crystal	symmetry	theory	net magnetization [μB per atom]
Ba₂HfS₅	P2	DFT-r2SCAN	0.00
Cs₂NiPt₃Ge₄	C222	DFT-PBEsol	0.00